First-principles data

GeNaO4Sm (space group Pnma); DFT-r2SCAN; electron effective mass m*: 0.46 mₑ
Li3InBr6 (lithium indium bromide) (space group C2/c); r2SCAN+rVV10; electron effective mass m*: 0.90 mₑ
C3H8NO5P (space group P21/c); r2SCAN+rVV10; electron effective mass m*: 10.00 mₑ
Ba2MnPuO6 (barium manganese plutonium oxide) (space group Fm-3m); r2SCAN+U; electron effective mass m*: 1.10 mₑ
Na2CdBr2Cl2 (space group Cmmm); r2SCAN+rVV10; electron effective mass m*: 0.39 mₑ
GaLiO6Si2 (space group P21/c); DFT-r2SCAN; electron effective mass m*: 0.47 mₑ
HfZrS4 (hafnium zirconium sulfide) (space group C2/m); r2SCAN+rVV10; electron effective mass m*: 0.52 mₑ
C3BiH9 (space group P-1); r2SCAN+rVV10; electron effective mass m*: 0.79 mₑ
C8H36N4O16P4 (space group P-1); r2SCAN+rVV10; electron effective mass m*: 0.86 mₑ
K2NaCaCl5 (potassium sodium calcium chloride) (space group Cmc21); r2SCAN+rVV10; electron effective mass m*: 0.51 mₑ
Cl2S2V (space group C2/m); r2SCAN+rVV10; electron effective mass m*: 4.60 mₑ
HgMnS2 (mercury manganese sulfide) (space group R-3m); DFT-r2SCAN; electron effective mass m*: 0.77 mₑ